DFT results

Compound; Case; Method; Adsorbate net charge from Bader charge analysis [e]; ΔWF on adsorption [eV]; Highest harmonic vibrational frequency of the adsorbate [cm-1]
Ru(Me-amd)2(CO)2 adsorbed on Ru(10-15) precovered with 1.8 Me-amd per nm²; 1.69 nm² cell, Me-amd: N,N'-dimethylacetamidinate; rev-vdW-DF2; -1.21; -0.23; 3084
Ir(C5H7O2)(CO)2 adsorbed on Ir(111) with 15.5 preadsorbed Zn per nm²; 1.61 nm² cell, acac: acetylacetonate; rev-vdW-DF2; -0.11; -0.47; 3111